Calculated properties

r2SCAN meta-GGA predicts that CaFe$_{4}$As$_{3}$ (Pnma, no. 62) has an elastic constant (C44) of 56.2 GPa, an elastic constant (C55) of 25.3 GPa and an elastic constant (C66) of 39.2 GPa.

r2SCAN meta-GGA gives MgCoGa (Imma) an elastic constant (C11) of 239 GPa, an elastic constant (C12) of 31.6 GPa, an elastic constant (C13) of 58.1 GPa, an elastic constant (C22) of 193 GPa, an elastic constant (C23) of 67.1 GPa and an elastic constant (C33) of 193 GPa.